r2SCAN meta-GGA gives monoclinic LiNaS2Zn (space group Cm, No. 8) (with the lattice vectors of NaLiMnS2) a G_VRH of 24.62 GPa, an E_VRH of 60.45 GPa, a Hill-averaged Poisson ratio of 0.228, a polycrystalline longitudinal elastic wave velocity vl of 4.994 km/s, a polycrystalline transverse sound velocity of 2.966 km/s and a Debye temperature (elastic) of 367.0 K.

revM06 gives monoclinic S (elemental sulfur) (space group P21/c, No. 14) ((010) in-plane biaxial strain of +2%) a theoretical direct band gap of 5.090 eV.